Computed values

[SG4] tetragonal Mg5CdY8Ag2 in I4/mmm (remark: doubtful: it includes the strain energy of another functional's geometry): energy of mixing from Mg3Y4Ag and Cd3Y4Ag in the P4/mmm structure = 1.662 meV/atom